First-principles data

Within GGA-PBEsol, Ca₂AuAs [Fm3̄m] (-1.5% (110) biaxial strain) is found to have a lowest optical phonon at the zone centre (negative if imaginary) of 61.11 cm⁻¹. Within PET-OMAD-S (machine-learned potential), GeSi₉C₂ [Pm] is found to have a lowest optical phonon at the zone centre (negative if imaginary) of 90.68 cm⁻¹. Within MACE-MPA-0 (machine-learned potential), MnFePtPd₉ [P3m1] is found to have a lowest optical phonon at the zone centre (negative if imaginary) of 68.73 cm⁻¹. WMo₃S₈ [Cm] was studied in PET-OMat-S+D3(BJ) (machine-learned potential), where its lowest optical phonon at the zone centre (negative if imaginary) equals 26.11 cm⁻¹. Within PET-OMAD-S (machine-learned potential), NbTi₃C₂Si₂ [Pmm2] is found to have a lowest optical phonon at the zone centre (negative if imaginary) of 100.8 cm⁻¹. Within GGA-PBEsol, Co2NiSi6 [P-3m1] (-2.4% biaxial strain in the (0001) plane) is found to have a lowest optical phonon at the zone centre (negative if imaginary) of 116.9 cm⁻¹. Within PBE+D3(BJ), InGaS₂ [P6̄m2] (fixed InGaSe₂ cell) is found to have a lowest optical phonon at the zone centre (negative if imaginary) of 13.84 cm⁻¹. Within GGA-PBEsol, NbWCo6 [P-6m2] is found to have a lowest optical phonon at the zone centre (negative if imaginary) of 123.3 cm⁻¹. YScAlN₃ [P3m1] was studied in GGA-PBEsol, where its lowest optical phonon at the zone centre (negative if imaginary) equals 146.5 cm⁻¹. Within GGA-PBEsol, layered α-lithium metaaluminate (+1.5% (0001) biaxial strain) is found to have a lowest optical phonon at the zone centre (negative if imaginary) of 243.4 cm⁻¹, a mean electronic relative permittivity of 3.139, a long-wavelength refractive index (mean over directions) of 1.772 and a birefringence (extraordinary less ordinary index) of -0.065. In the lab, unstrained LiAlO2 (phase not stated) shows a refractive index of 1.6038 (at 589 nm, least principal value). Within GGA-PBEsol, In₂Ga₂P₃As [Cm] is found to have a lowest optical phonon at the zone centre (negative if imaginary) of 49.45 cm⁻¹. hcp copper (uniaxial strain ∥ [112̄0]: +3%) was studied in GGA-PBE, where its lowest optical phonon at the zone centre (negative if imaginary) equals 98.41 cm⁻¹. Within rigid-ion Morse (force field), rutile SnO2 [P42/mnm] (+3.6% shear strain between [100] and [001]) is found to have a lowest optical phonon at the zone centre (negative if imaginary) of 170.1 cm⁻¹. Within GGA-PBEsol, lithium gallium disulfide [P3̄m1] (+3% (0001) biaxial strain, out-of-plane dimension fixed) is found to have a lowest optical phonon at the zone centre (negative if imaginary) of 121.9 cm⁻¹, a mean electronic relative permittivity of 7.480 and a long-wavelength refractive index (mean over directions) of 2.735. Within SevenNet-l3i5 (machine-learned potential), alpha-dilithium oxide (+2.4% (001) biaxial strain) is found to have a lowest optical phonon at the zone centre (negative if imaginary) of 332.1 cm⁻¹. Al₅P₃As₂ [I4̄m2] (-0.75% (110) biaxial strain) was studied in r²SCAN, where its lowest optical phonon at the zone centre (negative if imaginary) equals 88.57 cm⁻¹, its mean electronic relative permittivity equals 7.649 and its long-wavelength refractive index (mean over directions) equals 2.766.